{"compound": "barium lead titanium oxide BaPbTi₂O₆", "space_group": "P4/mmm", "method": "DFT-PBEsol", "remark": "doubtful", "electron band mass [m_e]": 0.62}
{"compound": "magnesium cadmium oxide MgCd₂O₃", "space_group": "P3m1", "method": "LDA+U", "remark": "doubtful: the gap is so narrow that the bands may be inverted", "electron band mass [m_e]": 0.09}
{"compound": "GaAlO3", "space_group": "P21", "system": "+1.5% uniaxial strain along [100], other dimensions held", "method": "DFT-PBEsol", "electron band mass [m_e]": 0.41}
{"compound": "cesium sodium fluoride CsNaF₂", "space_group": "P4/mmm", "method": "DFT-PBE", "electron band mass [m_e]": 0.54}